DFT results

1. tetragonal Nb3Mo2Co (space group P4/mmm, no. 123): DFT-r2SCAN lattice constant a 3.192 Å, c 9.350 Å, calculated density 9.228 g/cm^3, mean nearest-neighbour (NN) spacing 2.730 Å, Co–neighbour distance averaged over the 14 closest atoms 2.894 Å
2. 4H-SiC, biaxially strained by -1.2% in the (0001) plane: DFT-r2SCAN lattice constant a 3.040 Å, c 10.10 Å, calculated density 3.297 g/cm^3, mean nearest-neighbour (NN) spacing 1.867 Å, d_min(C–first shell) 1.866 Å, longest C bond length in the first coordination shell 1.891 Å [measured: unstrained SiC (4-layer polytype, P63mc): density = 3.21 g/cm³ (ceramic, sintered, mixed 4H/6H, powder with 0.6 wt% O); unstrained SiC (4H, P63mc): a = 3.08 Å (may contain about 1 at% Al, X-ray diffraction)]
3. monoclinic Ta2O5 (space group C2/m, no. 12), biaxially strained by -2% in the (100) plane: DFT-r2SCAN lattice constant a 8.486 Å, b-axis lattice constant 6.629 Å, c 5.491 Å, calculated density 6.165 g/cm^3, mean nearest-neighbour (NN) spacing 1.861 Å, d_min(Ta–first shell) 1.839 Å [measured: unstrained Ta2O5 (phase not stated): density = 8.2 g/cm³ (printed as specific gravity)]
4. orthorhombic Al2In2PAsSb2 (space group Fmm2, no. 42): DFT-r2SCAN lattice constant a 8.517 Å, b-axis lattice constant 8.633 Å, c 12.18 Å, calculated density 4.697 g/cm^3, mean nearest-neighbour (NN) spacing 2.538 Å